Computed values

1. AlSe in P6₃mc, no. 186, freestanding sheet, 4 layers thick: HSE06@PBE calculated smallest direct gap 3.086 eV